CaC2-type LaC₂
functional: r2SCAN + Boltzmann transport with electron-phonon scattering
remark: this method missed its lab check on Hall coefficients for a constant mean free path
ordinary weak-field Hall coefficient at 295 K (negative if electron-like) (field along a): -3.20 ×10⁻¹⁰ m³/C
ordinary weak-field Hall coefficient at 295 K (negative if electron-like) (field along c): -2.51 ×10⁻¹⁰ m³/C
ordinary weak-field Hall coefficient at 295 K (negative if electron-like) (averaged over directions): -2.97 ×10⁻¹⁰ m³/C
phonon-limited Hall mobility at 295 K (from the means over directions): 19 cm²/(V s)

MgZn2-type Re₂Sc, r2SCAN lattice parameters and atomic positions
functional: r2SCAN+SOC + Boltzmann transport with a constant mean free path
remark: the same calculation in r2SCAN missed its lab check; the mean Hall coefficient's sign depends on the scattering that is assumed
ordinary weak-field Hall coefficient at 295 K (negative if electron-like) (field along a): -0.087 ×10⁻¹⁰ m³/C
ordinary weak-field Hall coefficient at 295 K (negative if electron-like) (field along c): 2.10 ×10⁻¹⁰ m³/C
ordinary weak-field Hall coefficient at 295 K (negative if electron-like) (averaged over directions): 0.642 ×10⁻¹⁰ m³/C

Ni₃Te₂ (P2₁/m, No. 11), structure optimized with r2SCAN, axes chosen so that c > a > b
functional: r2SCAN + Boltzmann transport with a constant mean free path
remark: this method missed its lab check; a component's sign depends on the scattering that is assumed; the bands' parts of the mean Hall coefficient nearly cancel, so unequal scattering could change even its sign
ordinary weak-field Hall coefficient at 295 K (negative if electron-like) (averaged over directions): 1.02 ×10⁻¹⁰ m³/C

Mg₂BaSi₂ (I4/mmm, No. 139), r2SCAN lattice parameters and atomic positions
functional: r2SCAN+SOC + Boltzmann transport with a constant relaxation time
remark: the same calculation in r2SCAN missed its lab check on Hall coefficients for a constant mean free path
ordinary weak-field Hall coefficient at 295 K (negative if electron-like) (field along a): 29.7 ×10⁻¹⁰ m³/C
ordinary weak-field Hall coefficient at 295 K (negative if electron-like) (field along c): -6.57 ×10⁻¹⁰ m³/C
ordinary weak-field Hall coefficient at 295 K (negative if electron-like) (averaged over directions): 17.6 ×10⁻¹⁰ m³/C